crystal; space group; case; functional; remark; binding energy (positive if they attract) [eV]
Cu; Fm-3m; Ta_Cu + B_i defect complex, cell with 108 lattice sites, defect–defect distance 2.16 Å, 4 bridging host atoms, B 5-fold coordinated to Cu; RPBE on rescaled r2SCAN geometries; "not checked against measurements; the lone B has another site of nearly the same energy"; 0.313